Calculated properties

r²SCAN gives AlBN₂ (space group R3m) (ε_[0001] = +1.6%, uniaxial) a volume per atom of 8.3 Å^3/atom.